First-principles data

Task: estimate the PBEsol+D3(BJ) result for monoclinic Cd₂MgTe₄Zn (space group Cm, no. 8) ((010)-plane biaxial strain: -3%).
Answer: theoretical band gap E_g 0.92 eV